DFT results

LAK on r²SCAN geometries run on amorphous InGaZnO4 of low density (5.53 g/cm³), Ga atom (bonded to 4 O; 3.51 Å from the defect) at an O vacancy (charge +2; the missing O was bonded to 1 In and 2 Ga; nearest metals In at 2.3 Å, Ga at 2.5 Å, Zn at 2.9 Å, Ga at 3.1 Å and Ga at 3.5 Å) (remark: such values missed their lab check; a learned potential made the glass) finished: C_Q(⁷¹Ga) = 12.2 MHz